Simulation summary

Calculations on an O atom (bonded to 2 In and 2 Zn; 2.91 Å from the defect) at an O vacancy holding two H (charge 0; as two H on metals; the missing O was bonded to 1 In and 3 Zn; nearest metals Zn at 1.9 Å, Zn at 1.9 Å, In at 2.1 Å, Zn at 2.2 Å and In at 3.6 Å) in amorphous mixed oxide of indium, gallium and zinc in the atomic proportions 5:1:6 with DFT (r2SCAN) (remark: not checked against measurements; a learned potential made the glass; with the core hole its sign may differ) yield an initial-state O 1s binding-energy shift (relative to its element's mean in the defect-free film) of -0.20 eV and an initial-state O 1s binding-energy shift (relative to the same atom without the defect) of 0.06 eV.

With transition-state theory on ωB97M-V//r²SCAN+rVV10 with a CCSD(T) cluster correction, we obtain for the reaction Si2H6(g) + H* → Si2H5* + H2(g) (exchange with a surface group; the molecule's Si atom gives one of its own H atoms to the leaving group, and takes the surface's) at a surface Ge atom next to Ge on H-terminated Si(001)-(2×1) (A = 2.36 nm² per surface cell) (remark: not checked against measurements) a log10 of the rate of crossing the barrier in s⁻¹ (from the gas at 1 Torr, per free site, 400 °C) of -10.9, a log10 of the rate of crossing the barrier in s⁻¹ (from the gas at 1 Torr, per free site, 600 °C) of -7.5, a log10 of the rate of crossing the barrier in s⁻¹ (from the gas at 1 Torr, per free site, 800 °C) of -5.3, a log10 of the rate of crossing the barrier in s⁻¹ (from the gas at 1 Torr, per free site, 1000 °C) of -3.8, a log10 of the rate constant of crossing the barrier in s⁻¹ (from the adsorbed state, 400 °C) of -3.7 and a log10 of the rate constant of crossing the barrier in s⁻¹ (from the adsorbed state, 600 °C) of 0.4.